Computed values

Task: estimate the binary-encounter-Bethe (BEB) theory on G0W0 levels//ωB97X-D3(BJ) result for gaseous Al(SH)2 (name: bis(sulfanyl)aluminium) (remark: not checked against measurements).
Answer: Maxwellian electron-impact ionization rate coefficient at Te = 2 eV 6.6e-16 m³/s, Maxwellian electron-impact ionization rate coefficient at Te = 3 eV 4.5e-15 m³/s, Maxwellian electron-impact ionization rate coefficient at Te = 5 eV 2.5e-14 m³/s and Maxwellian electron-impact ionization rate coefficient at Te = 10 eV 1.1e-13 m³/s

Q: What does binary-encounter-Bethe (BEB) theory on G0W0 levels//ωB97X-D3(BJ) give for gaseous GeCl3(dmae) (name: trichloro(2-dimethylaminoethoxy)germane) (remark: not checked against measurements)?
A: The Maxwellian electron-impact ionization rate coefficient at Te = 2 eV is 5.3e-16 m³/s, the Maxwellian electron-impact ionization rate coefficient at Te = 3 eV is 5e-15 m³/s, the Maxwellian electron-impact ionization rate coefficient at Te = 5 eV is 3.5e-14 m³/s and the Maxwellian electron-impact ionization rate coefficient at Te = 10 eV is 1.9e-13 m³/s.

Q: What does binary-encounter-Bethe (BEB) theory on G0W0 levels//ωB97X-D3(BJ) give for gaseous Zr(OMe)3(OSiMe3) (name: trimethoxo(trimethylsiloxo)zirconium) (remark: not checked against measurements)?
A: The Maxwellian electron-impact ionization rate coefficient at Te = 2 eV is 7.1e-16 m³/s, the Maxwellian electron-impact ionization rate coefficient at Te = 3 eV is 6.2e-15 m³/s, the Maxwellian electron-impact ionization rate coefficient at Te = 5 eV is 4.2e-14 m³/s and the Maxwellian electron-impact ionization rate coefficient at Te = 10 eV is 2.3e-13 m³/s.

Task: estimate the binary-encounter-Bethe (BEB) theory on Hartree-Fock orbitals with an ωB97M-V threshold result for gaseous Fe(CO)3(NCMe) (name: (acetonitrile)tricarbonyliron) (remark: not checked against measurements).
Answer: Maxwellian electron-impact ionization rate coefficient at Te = 2 eV 7.3e-16 m³/s, Maxwellian electron-impact ionization rate coefficient at Te = 3 eV 3.7e-15 m³/s and Maxwellian electron-impact ionization rate coefficient at Te = 5 eV 1.9e-14 m³/s

Task: estimate the binary-encounter-Bethe (BEB) theory on G0W0 levels//ωB97X-D3(BJ) result for gaseous PtS (name: platinum monosulfide) (remark: not checked against measurements).
Answer: Maxwellian electron-impact ionization rate coefficient at Te = 2 eV 6.4e-16 m³/s, Maxwellian electron-impact ionization rate coefficient at Te = 3 eV 4.3e-15 m³/s, Maxwellian electron-impact ionization rate coefficient at Te = 5 eV 2.3e-14 m³/s and Maxwellian electron-impact ionization rate coefficient at Te = 10 eV 9.7e-14 m³/s

Task: estimate the binary-encounter-Bethe (BEB) theory on G0W0 levels//ωB97X-D3(BJ) result for gaseous TaBr5 (name: tantalum pentabromide) (remark: not checked against measurements).
Answer: Maxwellian electron-impact ionization rate coefficient at Te = 2 eV 8.4e-16 m³/s, Maxwellian electron-impact ionization rate coefficient at Te = 3 eV 7.1e-15 m³/s, Maxwellian electron-impact ionization rate coefficient at Te = 5 eV 4.4e-14 m³/s and Maxwellian electron-impact ionization rate coefficient at Te = 10 eV 2.1e-13 m³/s

Q: What does binary-encounter-Bethe (BEB) theory on G0W0 levels//ωB97X-D3(BJ) give for gaseous LaH (name: lanthanum monohydride) (remark: not checked against measurements; spin-contaminated)?
A: The Maxwellian electron-impact ionization rate coefficient at Te = 2 eV is 5e-15 m³/s, the Maxwellian electron-impact ionization rate coefficient at Te = 3 eV is 1.7e-14 m³/s, the Maxwellian electron-impact ionization rate coefficient at Te = 5 eV is 5.1e-14 m³/s and the Maxwellian electron-impact ionization rate coefficient at Te = 10 eV is 1.3e-13 m³/s.

Task: estimate the binary-encounter-Bethe (BEB) theory on G0W0 levels//ωB97X-D3(BJ) result for gaseous SnCl2(py) (name: dichloro(pyridine)tin) (remark: not checked against measurements).
Answer: Maxwellian electron-impact ionization rate coefficient at Te = 2 eV 8.9e-16 m³/s, Maxwellian electron-impact ionization rate coefficient at Te = 3 eV 6.7e-15 m³/s, Maxwellian electron-impact ionization rate coefficient at Te = 5 eV 4e-14 m³/s and Maxwellian electron-impact ionization rate coefficient at Te = 10 eV 1.9e-13 m³/s

Q: What does binary-encounter-Bethe (BEB) theory on G0W0 levels//ωB97X-D3(BJ) give for gaseous Si(OMe)3(OPh) (name: trimethoxy(phenoxy)silane) (remark: not checked against measurements)?
A: The Maxwellian electron-impact ionization rate coefficient at Te = 2 eV is 8e-16 m³/s, the Maxwellian electron-impact ionization rate coefficient at Te = 3 eV is 6.1e-15 m³/s, the Maxwellian electron-impact ionization rate coefficient at Te = 5 eV is 3.9e-14 m³/s and the Maxwellian electron-impact ionization rate coefficient at Te = 10 eV is 2.1e-13 m³/s.

Task: estimate the binary-encounter-Bethe (BEB) theory on G0W0 levels//ωB97X-D3(BJ) result for gaseous TaF(OH) (name: fluoro(hydroxo)tantalum) (remark: not checked against measurements; a ground state's spin is unsure).
Answer: Maxwellian electron-impact ionization rate coefficient at Te = 2 eV 8.4e-16 m³/s, Maxwellian electron-impact ionization rate coefficient at Te = 3 eV 4.3e-15 m³/s, Maxwellian electron-impact ionization rate coefficient at Te = 5 eV 1.9e-14 m³/s and Maxwellian electron-impact ionization rate coefficient at Te = 10 eV 7.6e-14 m³/s

Task: estimate the binary-encounter-Bethe (BEB) theory on G0W0 levels//ωB97X-D3(BJ) result for gaseous AlMe2(OiPr) (name: isopropoxodimethylaluminium (DMAI)) (remark: not checked against measurements).
Answer: Maxwellian electron-impact ionization rate coefficient at Te = 2 eV 3.7e-16 m³/s, Maxwellian electron-impact ionization rate coefficient at Te = 3 eV 3.5e-15 m³/s, Maxwellian electron-impact ionization rate coefficient at Te = 5 eV 2.5e-14 m³/s and Maxwellian electron-impact ionization rate coefficient at Te = 10 eV 1.4e-13 m³/s

Task: estimate the binary-encounter-Bethe (BEB) theory on G0W0 levels//ωB97X-D3(BJ) result for gaseous HfCl2(OtBu) (name: (tert-butoxo)dichlorohafnium) (remark: not checked against measurements).
Answer: Maxwellian electron-impact ionization rate coefficient at Te = 2 eV 8e-16 m³/s, Maxwellian electron-impact ionization rate coefficient at Te = 3 eV 5.6e-15 m³/s, Maxwellian electron-impact ionization rate coefficient at Te = 5 eV 3.4e-14 m³/s and Maxwellian electron-impact ionization rate coefficient at Te = 10 eV 1.7e-13 m³/s

Q: What does binary-encounter-Bethe (BEB) theory on G0W0 levels//ωB97X-D3(BJ) give for gaseous MoO2(NH2) (name: amidodioxomolybdenum) (remark: not checked against measurements)?
A: The Maxwellian electron-impact ionization rate coefficient at Te = 2 eV is 2.4e-16 m³/s, the Maxwellian electron-impact ionization rate coefficient at Te = 3 eV is 2e-15 m³/s, the Maxwellian electron-impact ionization rate coefficient at Te = 5 eV is 1.3e-14 m³/s and the Maxwellian electron-impact ionization rate coefficient at Te = 10 eV is 6.9e-14 m³/s.

Q: What does binary-encounter-Bethe (BEB) theory on G0W0 levels//ωB97X-D3(BJ) give for gaseous SnClI (name: chloroiodotin) (remark: not checked against measurements)?
A: The Maxwellian electron-impact ionization rate coefficient at Te = 2 eV is 7.1e-16 m³/s, the Maxwellian electron-impact ionization rate coefficient at Te = 3 eV is 5.1e-15 m³/s, the Maxwellian electron-impact ionization rate coefficient at Te = 5 eV is 2.8e-14 m³/s and the Maxwellian electron-impact ionization rate coefficient at Te = 10 eV is 1.2e-13 m³/s.

Q: What does binary-encounter-Bethe (BEB) theory on G0W0 levels//ωB97X-D3(BJ) give for gaseous NbOF2 (name: difluorooxoniobium) (remark: not checked against measurements)?
A: The Maxwellian electron-impact ionization rate coefficient at Te = 2 eV is 1.3e-16 m³/s, the Maxwellian electron-impact ionization rate coefficient at Te = 3 eV is 1.1e-15 m³/s, the Maxwellian electron-impact ionization rate coefficient at Te = 5 eV is 7.9e-15 m³/s and the Maxwellian electron-impact ionization rate coefficient at Te = 10 eV is 4.6e-14 m³/s.

Q: What does binary-encounter-Bethe (BEB) theory on G0W0 levels//ωB97X-D3(BJ) give for gaseous MoCp2 (name: bis(cyclopentadienyl)molybdenum) (remark: not checked against measurements)?
A: The Maxwellian electron-impact ionization rate coefficient at Te = 2 eV is 3.2e-15 m³/s, the Maxwellian electron-impact ionization rate coefficient at Te = 3 eV is 1.5e-14 m³/s, the Maxwellian electron-impact ionization rate coefficient at Te = 5 eV is 6.8e-14 m³/s and the Maxwellian electron-impact ionization rate coefficient at Te = 10 eV is 2.7e-13 m³/s.